Computed values

Li2ZnScInSe4S [Cm, #8]
functional: GGA-PBEsol
atomic volume: 24.3 Å³/atom

TiCo4Pt [F-43m, #216]
functional: EAM (force field)
atomic volume: 12.6 Å³/atom